Within HISS, Co$_{2}$Ni$_{8}$Zn (C2/m, monoclinic) (remark: doubtful: the cells may be in different spin or electronic states, so their differences needn't come from the stated change) is found to have a net magnetic moment μ of 0.84 μB/atom. MoW$_{3}$Sb$_{6}$ (Cm, monoclinic) was studied in PET-MAD-S 1.6 (machine-learned potential), where its volume per atom equals 21.4 Å³/atom. Within MACE-MPA-0+D3(BJ) (machine-learned potential), Ca6SO2Cl6 (P-31m) is found to have an enthalpy of formation of -2.65 eV per atom. The (100) surface of Mn3Co (I4/mmm) (3.5 Å film) was studied in PBEsol+DMFT, where its maximum long-time d-shell magnetic moment in the paramagnetic phase equals 3.850 μ_B and its highest instantaneous on-site magnetic moment of the d electrons equals 3.939 μ_B. Arsenic on the germanium site (As$_{Ge}$) (4-fold site) in Ca$_{2}$Pd$_{4}$SnGe$_{3}$ (P$\bar{4}$m2, tetragonal) (1 in 12) was studied in r2SCAN+SOC, where its DOS near E$_{F}$ (about ±0.4 eV) equals 0.460 states/eV per atom. Sr$_{2}$MnReSi$_{2}$ (P$\bar{4}$m2, tetragonal) was studied in N12, where its DOS near E$_{F}$ (about ±0.4 eV) equals 0.761 states/eV per atom, its degree of spin polarisation around E$_{F}$ equals 1.60 % and its max. atomic spin moment m$_{s}$ equals 2.385 μ_B. KRhTe$_{2}$ (P$\bar{3}$m1, trigonal) was studied in r2SCAN, where its a equals 4.100 Å, its cell length c equals 7.763 Å, its theoretical density equals 5.835 g/cm3, its mean distance to the closest neighbouring atom equals 2.901 Å and its smallest interatomic separation equals 2.701 Å. The (11-20) surface of ScZrCu4Ga2 (P-6m2) (6.2 Å film) was studied in HSE06, where its DOS near E$_{F}$ (about ±0.2 eV) equals 0.480 states/eV per atom. the Ba$_{2}$CdAsBi (100) surface (Cmc2$_{1}$, orthorhombic) (7.1 Å film) was studied in PBEsol+D3(BJ) (remark: doubtful: it includes the strain energy of another functional's geometry), where its γ$_{surf}$ equals 0.87 J m⁻². Within EV93, a bromine-for-oxygen substitution (site 3 of 3) in triclinic Ba2LaRuO6 (P-1, no. 2) (1 out of 18) (remark: not the ground state) is found to have a net magnetic moment of the simulation cell (spin only) of 7.992 μ_B and a max. atomic spin moment m$_{s}$ of 1.961 μ_B. Within HSE06, neutral interstitial fluorine (F$_{i}$) in ScInN$_{2}$ (P$\bar{4}$m2, tetragonal) (32-atom cell) is found to have a calculated largest energy gap near the Fermi level of 2.290 eV and a calculated electronic gap between occupied and empty levels of 0.000 eV. Within optB86b-vdW, a neutral scandium monovacancy (V$_{Sc}$) (13-fold site) in Mg$_{3}$Sc$_{4}$Rh (P4/mmm, tetragonal) (32-atom cell, from the pure elements) (remark: doubtful: it includes the strain energy of another functional's geometry) is found to have an E$_{f}$ of 1.90 eV. Within PBEsol, chromium on the calcium site (Cr$_{Ca}$) in CaTi$_{2}$O$_{4}$ (Cmcm, orthorhombic) (1 in 6) is found to have a DOS near E$_{F}$ (about ±0.4 eV) of 0.405 states/eV per atom, a degree of spin polarisation around E$_{F}$ of -0.42 %, a net magnetic moment of the simulation cell (spin only) of 2.001 μ_B and a max. atomic spin moment m$_{s}$ of 2.018 μ_B. Within TM, Be substituting for Si in reidite (ZrSiO4) (I41/a) (1 in 4) is found to have a net magnetic moment of the simulation cell (spin only) of 2.001 μ_B and a max. atomic spin moment m$_{s}$ of 0.547 μ_B. Within HISS, a film, in (110) orientation, of Fe$_{2}$Ge (about 11 Å thick, with Mn for the outermost Fe) (remark: doubtful) is found to have a workfunction of 4.18 eV. Within r2SCAN, zinc on the aluminum site (Zn$_{Al}$) in CuInAl (Ima2, orthorhombic) (25% Zn) is found to have an a of 5.193 Å, a b of 6.504 Å, a cell length c of 6.032 Å, a mean distance between the dopant and its 7 nearest neighbours of 2.774 Å and a volume change per atom of -0.135 %. the Hf$_{3}$Pt$_{2}$PdZnIn$_{2}$ (010) surface (Amm2, orthorhombic) (19.3 Å film) was studied in r2SCAN+SOC, where its DOS near E$_{F}$ (about ±0.2 eV) equals 0.481 states/eV per atom. CuGeO3 (C2/m) was studied in EV93 (remark: not the ground state), where its electron effective mass m* equals 2.20 m_0. Within HSE06, the Ti$_{2}$NbRu$_{6}$Al$_{3}$ (10$\bar{1}$0) surface (P$\bar{3}$m1, trigonal) (11.1 Å film) is found to have a workfunction of 4.16 eV. Within LDA, the MgAg$_{2}$SiS$_{4}$ (100) surface (I$\bar{4}$2m, tetragonal) (8.2 Å film) is found to have an electron affinity of 5.01 eV. Within PBEsol, GaB$_{2}$As$_{3}$ (Cm, monoclinic) (remark: doubtful: it relaxed to a cell whose proportions differ from the given one's by over 8%) is found to have a K$_{0}$ of 109 GPa. the WRu$_{2}$Zn (110) surface (Fm$\bar{3}$m, cubic) (4.3 Å film) was studied in BLYP, where its workfunction equals 4.16 eV. the LuHOSe (100) surface (P2$_{1}$/m, monoclinic) (15.2 Å film) was studied in HSE06, where its separation of the film's two opposite outermost atomic planes equals 13.87 Å and its smallest interatomic separation equals 0.970 Å. Within rev-vdW-DF2, a neutral sulfur monovacancy (V$_{S}$) (site 1 of 3) in NbW$_{3}$S$_{6}$Se$_{2}$ (P$\bar{6}$m2, hexagonal) (36-atom cell, from the pure elements) (remark: doubtful: it includes the strain energy of another functional's geometry) is found to have an E$_{f}$ of 3.74 eV. Selenium on the sulfur site (Se$_{S}$) in niobium monosulfide (P$\bar{6}$m2, hexagonal) (3.7% Se) was studied in r2SCAN, where its DOS near E$_{F}$ (about ±0.4 eV) equals 0.587 states/eV per atom. Within HISS, a (110) film of La8PtAu2 (about 10 Å thick (on the ordered crystal's own axes), with Y for the outermost La) is found to have a workfunction of 2.95 eV. The neutral lanthanum self-interstitial (La$_{i}$) in La$_{2}$H$_{2}$Cl$_{3}$I (P3m1, trigonal) (32-atom cell) was studied in HSE06+D3(BJ), where its calculated electronic gap between occupied and empty levels equals 0.039 eV, its net magnetic moment of the simulation cell (spin only) equals 3 μ_B and its max. atomic spin moment m$_{s}$ equals 0.336 μ_B. Within PBEsol, the (11-20) surface of Ca2Au2PSb (P3m1) (4.4 Å film) is found to have an ionization potential (IP) of 3.67 eV. Within MACE-MPA-0 (machine-learned potential), Ti$_{3}$Mo$_{2}$Co (P4/mmm, tetragonal) is found to have a K$_{0}$ of 148 GPa. Within PBEsol, the (010) surface of Ba4SbBr5 (C2/m) (7.4 Å film) is found to have an electron affinity of 2.31 eV. Within PBEsol, indium on the chromium site (In$_{Cr}$) in CrMnO$_{4}$ (Cmcm, orthorhombic) (1 in 6) (remark: not the ground state; doubtful: the moment doesn't fit the electron count, so bands are partly filled on this k-mesh) is found to have a net magnetic moment of the simulation cell (spin only) of 26.79 μ_B and a max. atomic spin moment m$_{s}$ of 3.395 μ_B. Within MEAM (force field), the (010) surface of CoCu3 (C2/m) (6.1 Å film) is found to have a γ$_{surf}$ of 1.52 J m⁻².